{"compound": "Ge2Te3", "space_group": "P6_3/mmc", "system": "spin-orbit: if heavy", "method": "Eliashberg theory (on r2SCAN's linear response, with PBEsol's spin-orbit correction)", "isotropic Migdal–Eliashberg critical temperature [K]": 0.6, "T_c (anisotropic Eliashberg, r2SCAN, any SOC correction included) [K]": 0.8, "dimensionless e-ph coupling constant": 0.49, "logarithmic moment ω_log of the Eliashberg spectral function at the r2SCAN level, after any spin-orbit correction [meV]": 9.2, "electronic heat capacity coefficient calculated with r2SCAN, after any correction for spin-orbit interaction [mJ/(mol K²)]": 5.61, "r2SCAN London penetration depth λ_L in the clean limit, including any SOC correction [nm]": 76}